Computed values

crystal & space group & case & method & result \\
\hline
NbWMo$_{2}$Se$_{8}$ & Pmm2 & +1.6% biaxial strain in the (010) plane & PBE+D3(BJ) & average volume per atom 20.6 Å³/atom \\
RbNa$_{5}$S$_{6}$ & Amm2 & -1.5% biaxial strain in the (010) plane & PET-OMat-S+D3(BJ) (machine-learned potential) & strain energy 1.422 meV atom⁻¹; mean in-plane normal stress in the tension-positive convention -0.666 GPa \\